Calculated properties

Calculations on Cu3CSe (space group Amm2, no. 38) with PET-OMat-S (machine-learned potential) yield a formation energy of 0.51 eV per atom.